Compound; Functional; Remark; ΔH(298 K) of reaction [kJ mol⁻¹]; Entropy of reaction, ΔS_rxn (T = 298 K, P = 1 bar) [J/(mol K)]
the gas-phase reaction Sc(tBu)3 → ScH(tBu)2 + Me2C=CH2; PBE0-D3(BJ); not checked against measurements; 104.6; 196